Computed values

* Te_S in free-standing monolayer GaS: dielectric-dependent range-separated hybrid r2SCAN (remark: the defect holds the carrier little better than the perfect sheet does; such values missed their lab check) donor level (+1/0) above Ev 0.26 eV, donor level (+1/0) below Ec 4.03 eV, defect level ε(+1/0) with respect to the vacuum level -7.07 eV, transition level (0/−2) above Ev 4.43 eV, transition level (0/−2) below Ec -0.14 eV, defect level ε(0/-2) with respect to the vacuum level -2.91 eV
* wurtzite BeO, Cu-for-Be substitution (CuBe): DD-RSH-CAM (remark: less sure for a partly filled d or f shell; the carriers may be the host's own; a charge may not be stable; the host's gap may be too wide; this method missed its lab check) double donor level (+2/+1) above Ev 0.78 eV, double donor level (+2/+1) below Ec 10.90 eV
* (W_Se–V_Se) pair, both in one Se plane, in free-standing trigonal-prismatic (2H) monolayer WSe₂: r2SCAN+rVV10 with spin–orbit coupling (remark: such values missed their lab check) double donor level (+2/+1) above Ev -0.82 eV, double donor level (+2/+1) below Ec 2.23 eV, defect level ε(+2/+1) with respect to the vacuum level -5.91 eV, donor level (+1/0) above Ev -0.01 eV, donor level (+1/0) below Ec 1.42 eV, defect level ε(+1/0) with respect to the vacuum level -5.10 eV
* alpha-Sb₂Te₃, Na-for-Sb substitution (NaSb): r2SCAN+rVV10 with HSE06 band edges + a hydrogenic model with r2SCAN's band mass (remark: an unsure finite-size correction; spin-orbit coupling matters here, and is left out; this method missed its lab check) acceptor level (0/−1) above Ev 0.00 eV, acceptor level (0/−1) below Ec 0.43 eV, double acceptor level (−1/−2) above Ev 0.00 eV, double acceptor level (−1/−2) below Ec 0.43 eV
* added indium atom in sp²-hybridized amorphous BN, averaged over cells with only the lowest-energy site of each counted: r2SCAN+rVV10 on r2SCAN geometries (remark: not checked against measurements; the glass is a bond-switching model; charge or spin leaves the guest in some cells; inside a band) double donor level (+2/+1) above Ev -0.53 eV
* a vacancy of Mo in free-standing monolayer MoS2 (2H) under 2% biaxial compression: r2SCAN+rVV10 (remark: such values missed their lab check) donor level (+1/0) above Ev 0.02 eV, donor level (+1/0) below Ec 2.00 eV, defect level ε(+1/0) with respect to the vacuum level -6.08 eV, acceptor level (0/−1) above Ev 1.16 eV, acceptor level (0/−1) below Ec 0.87 eV, defect level ε(0/-1) with respect to the vacuum level -4.95 eV
* C_B–H_ad complex in free-standing monolayer h-BN: r2SCAN+rVV10 with spin–orbit coupling (remark: one charge is never the lowest in HSE06 (negative U); such values missed their lab check) donor level (+1/0) above Ev -1.00 eV, defect level ε(+1/0) with respect to the vacuum level -7.04 eV
* α-quartz SiO2 in P3221, vacancy of O next to a vacancy of Si, net spin 0 μB at charge 0 and 1 μB at charge -1, in a metastable form at charge -1: HSE acceptor level (0/−1) above Ev 3.80 eV, acceptor level (0/−1) below Ec 4.02 eV
* wurtzite CdS, Ge-for-S substitution (GeS): r2SCAN+rVV10 with HSE06 band edges (remark: a charge may not be stable) double donor level (+2/+1) above Ev 0.92 eV, double donor level (+2/+1) below Ec 1.31 eV, donor level (+1/0) above Ev 1.05 eV, donor level (+1/0) below Ec 1.18 eV
* diamond-cubic Ge in Fd3̄m, Al on a lattice site (AlGe): HSE06 + a hydrogenic model with r2SCAN's band mass (remark: an unsure finite-size correction; spin-orbit coupling matters here, and is left out; this method missed its lab check) acceptor level (0/−1) above Ev 0.01 eV, acceptor level (0/−1) below Ec 0.75 eV; vs measured: Ge (Fd-3m): defect level above the valence band = 0.0102 eV (for Al, acceptor, ionization energy), defect level above the valence band = 0.011 eV (for Al, acceptor)
* 4H-SiC, complex of a C self-interstitial and a H interstitial (Cᵢ–Hᵢ), lowest-energy configuration for each charge state: r²SCAN (remark: not checked against measurements) acceptor level (0/−1) above Ev 2.24 eV, pressure coefficient of the (0/-1) transition level relative to the valence band maximum -5 meV/GPa, d[EC − ε(0/-1)]/dP 7 meV/GPa
* m-ZrO₂, Mn interstitial (Mnᵢ): HSE (remark: a lower state may be missing; not converged with the cell's size; less sure for a partly filled d or f shell; a charge may not be stable; an unsure finite-size correction; the carriers may be the host's own; the host's gap may be too narrow; this method missed its lab check) transition level (+5/+4) above Ev 0.13 eV, transition level (+5/+4) below Ec 5.13 eV
* wurtzite GaN in P63mc, Pd on Ga's site: r2SCAN with HSE06 band edges (remark: less sure for a partly filled d or f shell; a charge may not be stable; the host's gap may be too narrow) double acceptor level (−1/−2) above Ev 3.08 eV, double acceptor level (−1/−2) below Ec 0.14 eV
* S_Sn defect in a free-standing 1T-SnS₂ monolayer: r2SCAN+rVV10 with spin–orbit coupling (remark: one charge is never the lowest in HSE06 (negative U); such values missed their lab check) double donor level (+2/+1) above Ev 0.18 eV, double donor level (+2/+1) below Ec 1.78 eV, defect level ε(+2/+1) with respect to the vacuum level -6.93 eV, donor level (+1/0) above Ev -0.11 eV, donor level (+1/0) below Ec 2.06 eV, defect level ε(+1/0) with respect to the vacuum level -7.22 eV
* InAl7N8 in Cm, C on N's site, an ordered alloy, on the 2a site with 4 Al neighbours at a mean 1.92 Å: HSE (remark: the host's gap may be too narrow; not checked against measurements) donor level (+1/0) above Ev 0.38 eV, donor level (+1/0) below Ec 4.17 eV, acceptor level (0/−1) above Ev 1.56 eV, acceptor level (0/−1) below Ec 2.99 eV
* cubic SrTiO₃, Ta interstitial (Taᵢ): r2SCAN with HSE06 band edges + a polaron self-interaction correction (remark: a lower state may be missing; spin-orbit coupling matters here, and is left out; less sure for a partly filled d or f shell; an unsure finite-size correction; the host's gap is unsure) transition level (+5/+4) above Ev 3.16 eV, transition level (+5/+4) below Ec 0.17 eV
* single Se adatom on a freestanding 1T-ZrSe₂ monolayer: HSE (remark: one charge is never the lowest in HSE06 (negative U); such values missed their lab check) acceptor level (0/−1) above Ev 1.68 eV, acceptor level (0/−1) below Ec -0.47 eV, defect level ε(0/-1) with respect to the vacuum level -4.50 eV, double acceptor level (−1/−2) above Ev 0.78 eV, double acceptor level (−1/−2) below Ec 0.43 eV, defect level ε(-1/-2) with respect to the vacuum level -5.40 eV
* F on Se's site in free-standing monolayer 1T-HfSe2: r2SCAN+rVV10 (remark: a shallow level, mostly set by the cell's size; depends on the cell's size; such values missed their lab check) donor level (+1/0) above Ev 0.78 eV, donor level (+1/0) below Ec 0.17 eV, defect level ε(+1/0) with respect to the vacuum level -5.11 eV
* Sc_W defect in a free-standing 2H-WS₂ monolayer: r2SCAN+rVV10 with spin–orbit coupling (remark: such values missed their lab check) donor level (+1/0) above Ev -0.20 eV, donor level (+1/0) below Ec 1.91 eV, defect level ε(+1/0) with respect to the vacuum level -5.92 eV, acceptor level (0/−1) above Ev 0.64 eV, acceptor level (0/−1) below Ec 1.07 eV, defect level ε(0/-1) with respect to the vacuum level -5.08 eV
* ordered Hf₀.₅Zr₀.₅O₂ in P1̄, La-for-Hf substitution (LaHf), alloy with an ordered atomic arrangement: HSE (remark: less sure for a partly filled d or f shell; the host's gap may be too narrow; not checked against measurements) transition level (+1/−1) above Ev 0.92 eV, transition level (+1/−1) below Ec 4.53 eV
* tetragonal rutile SnO₂, Rh-for-Sn substitution (RhSn): DD-RSH-CAM (remark: not converged with the cell's size; less sure for a partly filled d or f shell; the carriers may be the host's own; a charge may not be stable; the host's gap may be too wide) double donor level (+2/+1) above Ev 1.18 eV, double donor level (+2/+1) below Ec 2.96 eV
* N_W in free-standing monolayer WSi₂N₄: rev-vdW-DF2 (remark: such values missed their lab check) double acceptor level (−1/−2) above Ev 2.24 eV, double acceptor level (−1/−2) below Ec -0.16 eV, defect level ε(-1/-2) with respect to the vacuum level -3.10 eV
* ferroelectric LiTaO3 in R3c, In on Li's site: r2SCAN with HSE06 band edges + a polaron self-interaction correction (remark: a charge may not be stable; the host's gap is unsure) double donor level (+2/+1) above Ev 4.98 eV, double donor level (+2/+1) below Ec 0.46 eV, donor level (+1/0) above Ev 5.08 eV, donor level (+1/0) below Ec 0.36 eV
* Al₇BN₈ in Cm, vanadium-for-Al substitution, ordered compound, not a random alloy, Wyckoff site 4b, 4 × N at d_avg = 1.90 Å: r2SCAN with HSE06 band edges (remark: less sure for a partly filled d or f shell; the host's gap may be too narrow; this method missed its lab check) double donor level (+2/+1) above Ev 2.28 eV, double donor level (+2/+1) below Ec 2.80 eV, donor level (+1/0) above Ev 2.59 eV, donor level (+1/0) below Ec 2.49 eV, acceptor level (0/−1) above Ev 4.21 eV, acceptor level (0/−1) below Ec 0.88 eV
* cubic Y₂O₃, O self-interstitial (Oᵢ), lowest-energy configuration for each charge state: r²SCAN (remark: not checked against measurements) donor level (+1/0) above Ev 0.09 eV, pressure coefficient of the (+1/0) transition level relative to the valence band maximum -8 meV/GPa, d[EC − ε(+1/0)]/dP 35 meV/GPa
* ordered Ge₀.₂₅Si₀.₇₅ in P4̄m2, Li-for-Si substitution (LiSi), ordered alloy, Wyckoff position 2g with 2 Si and 2 Ge neighbors at an average distance of 2.38 Å: G0W0@r2SCAN + r2SCAN relaxation energies (remark: a charge may not be stable; not converged with the cell's size; not checked against measurements) double acceptor level (−1/−2) above Ev 0.86 eV
* Mo adatom on free-standing monolayer 2H-MoTe₂: r2SCAN+rVV10 with spin–orbit coupling (remark: the same atoms are lower as another defect; such values missed their lab check) donor level (+1/0) above Ev 0.45 eV, donor level (+1/0) below Ec 0.58 eV, defect level ε(+1/0) with respect to the vacuum level -4.49 eV, acceptor level (0/−1) above Ev 1.30 eV, acceptor level (0/−1) below Ec -0.26 eV, defect level ε(0/-1) with respect to the vacuum level -3.64 eV
* B₄C in Cm, Cr interstitial (Crᵢ): DD-RSH-CAM (remark: a lower state may be missing; less sure for a partly filled d or f shell; this method missed its lab check) double donor level (+2/+1) above Ev 1.34 eV, double donor level (+2/+1) below Ec 2.68 eV, transition level (+1/−1) above Ev 2.73 eV, transition level (+1/−1) below Ec 1.28 eV
* rhombohedral BaTiO₃, Fe-for-Ba substitution (FeBa): HSE (remark: less sure for a partly filled d or f shell; the host's gap is unsure; this method missed its lab check) double donor level (+2/+1) above Ev 1.12 eV, double donor level (+2/+1) below Ec 3.17 eV, donor level (+1/0) above Ev 2.21 eV, donor level (+1/0) below Ec 2.08 eV
* N_O defect in amorphous InGaZnO₄ with a low mass density of 5.53 g cm⁻³, O site coordinated by one Ga (1.86 Å), one Zn (1.94 Å) and two In (2.32, 2.40 Å) in the pristine host: HSE (remark: a learned potential made the glass; not checked against measurements, and a related check on crystals missed; one site in one model) transition level (+1/−1) above Ev 1.54 eV
* rhombohedral Bi2Te3 in R-3m, interstitial Al: r2SCAN+rVV10 with HSE06 band edges + a hydrogenic model with r2SCAN's band mass (remark: a lower state may be missing; spin-orbit coupling matters here, and is left out; this method missed its lab check) donor level (+1/0) above Ev 0.84 eV, donor level (+1/0) below Ec 0.00 eV
* cubic Dy₂O₃, Zr-for-Dy substitution (ZrDy), Wyckoff 8a site, 6-fold coordinated by O, mean neighbour distance 2.28 Å: DD-RSH-CAM (remark: less sure for a partly filled d or f shell; a lower state may be missing; the host's gap may be too wide; this method missed its lab check) donor level (+1/0) above Ev 6.08 eV, donor level (+1/0) below Ec 0.66 eV, acceptor level (0/−1) above Ev 6.40 eV, acceptor level (0/−1) below Ec 0.33 eV